Simulation summary

Crystal, Functional, Length of the first reactant's aluminum–carbon bond undergoing reaction [Å], MBO(Al–C) for the reacting bond in the first reactant, net charge on the Al atom in reactant 1 by Hirshfeld partitioning [e], R_H–N (reacting bond in reactant 2) [Å], Mayer bond order of the second reactant's reacting hydrogen–nitrogen bond
protolysis AlH(CH₃)₂ + HN(CH₃)₂ → AlH(N(CH₃)₂)(CH₃) + CH₄ (gas phase), ωB97X-D3(BJ), 1.95, 1.06, 0.55, 1.01, 0.98